Computed values

With rVV10, we obtain for YHBr$_2$ (P6$_3$/mmc) an elastic tensor component C$_{13}$ of 10.04 GPa, an elastic tensor component C$_{33}$ of 35.76 GPa, an elastic tensor component C$_{44}$ of 7.84 GPa and a Poisson's ratio (Hill) of 0.258.

With DFT (r2SCAN), we obtain for SrCa$_2$As$_2$ (P-3m1) an elastic tensor component C$_{13}$ of 27.17 GPa, an elastic tensor component C$_{33}$ of 49.17 GPa, an elastic tensor component C$_{44}$ of 32.63 GPa, a Poisson's ratio (Hill) of 0.258, a polycrystalline longitudinal sound velocity of 4.547 km/s and a transverse sound velocity v$_t$ of the polycrystalline aggregate of 2.597 km/s.

With DFT (PBEsol), we obtain for Zn4SSe2Te (R3m) an elastic tensor component C$_{13}$ of 37.18 GPa, an elastic tensor component C$_{33}$ of 116.7 GPa, an elastic tensor component C$_{44}$ of 24.26 GPa, a Poisson's ratio (Hill) of 0.304, a polycrystalline longitudinal sound velocity of 4.368 km/s and a transverse sound velocity v$_t$ of the polycrystalline aggregate of 2.319 km/s.

With DFT (PBEsol), we obtain for Sr2IrH5 (I4mm) an elastic tensor component C$_{13}$ of 24.91 GPa, an elastic tensor component C$_{33}$ of 93.89 GPa, an elastic tensor component C$_{44}$ of 26.69 GPa, a Poisson's ratio (Hill) of 0.239, a polycrystalline longitudinal sound velocity of 3.866 km/s and a transverse sound velocity v$_t$ of the polycrystalline aggregate of 2.263 km/s.

With DFT-LDA, we obtain for GaAsS4 (I-4) (remark: doubtful: it relaxed to a cell whose proportions differ from the given one's by over 8%) an elastic tensor component C$_{13}$ of 30.90 GPa, an elastic tensor component C$_{33}$ of 57.08 GPa, an elastic tensor component C$_{44}$ of 31.62 GPa, a Poisson's ratio (Hill) of 0.235, a polycrystalline longitudinal sound velocity of 3.866 km/s and a transverse sound velocity v$_t$ of the polycrystalline aggregate of 2.275 km/s.

Calculations on LiSr2AgO4 (P4/mmm) with AM05 yield an elastic tensor component C$_{13}$ of 29.88 GPa, an elastic tensor component C$_{33}$ of 166.7 GPa, an elastic tensor component C$_{44}$ of 41.27 GPa, a Poisson's ratio (Hill) of 0.257, a polycrystalline longitudinal sound velocity of 5.572 km/s and a transverse sound velocity v$_t$ of the polycrystalline aggregate of 3.186 km/s.

Calculations on HfPtPdAu (I-4m2) with BEEF-vdW yield an elastic tensor component C$_{13}$ of 139.2 GPa, an elastic tensor component C$_{33}$ of 256.7 GPa, an elastic tensor component C$_{44}$ of 90.44 GPa, a Poisson's ratio (Hill) of 0.320, a polycrystalline longitudinal sound velocity of 4.050 km/s and a transverse sound velocity v$_t$ of the polycrystalline aggregate of 2.085 km/s.

With DFT (PBEsol), we obtain for ZnIn$_2$SiO$_6$ (R3) an elastic tensor component C$_{13}$ of 59.64 GPa, an elastic tensor component C$_{33}$ of 183.1 GPa, an elastic tensor component C$_{44}$ of 46.69 GPa, a Poisson's ratio (Hill) of 0.304, a polycrystalline longitudinal sound velocity of 5.816 km/s and a transverse sound velocity v$_t$ of the polycrystalline aggregate of 3.084 km/s.

With DFT (PBEsol), we obtain for NbCu (P4/mmm) an elastic tensor component C$_{13}$ of 145.6 GPa, an elastic tensor component C$_{33}$ of 260.1 GPa, an elastic tensor component C$_{44}$ of 114.5 GPa, an orientationally averaged unscreened plasma frequency of 7.594 eV, an ab-plane unscreened plasma frequency of 8.453 eV and a bare c-axis plasma frequency ω$_p$,c of 5.486 eV.

With hybrid DFT (HSE06), we obtain for LaHfIr$_2$ (P4/mmm) an elastic tensor component C$_{13}$ of 112.2 GPa, an elastic tensor component C$_{33}$ of 304.6 GPa, an elastic tensor component C$_{44}$ of 44.00 GPa, a Poisson's ratio (Hill) of 0.329, a polycrystalline longitudinal sound velocity of 3.953 km/s and a transverse sound velocity v$_t$ of the polycrystalline aggregate of 1.997 km/s.

Calculations on AuScS$_2$ (R-3m) with DFT (PBEsol) yield an elastic tensor component C$_{13}$ of 65.12 GPa, an elastic tensor component C$_{33}$ of 268.1 GPa, an elastic tensor component C$_{44}$ of 6.17 GPa and a Poisson's ratio (Hill) of 0.385.

With DFT (PBEsol), we obtain for K2TlAsCl6 (R3) an elastic tensor component C$_{13}$ of 15.97 GPa, an elastic tensor component C$_{33}$ of 19.71 GPa, an elastic tensor component C$_{44}$ of 10.31 GPa, a Poisson's ratio (Hill) of 0.349, a polycrystalline longitudinal sound velocity of 3.017 km/s and a transverse sound velocity v$_t$ of the polycrystalline aggregate of 1.453 km/s.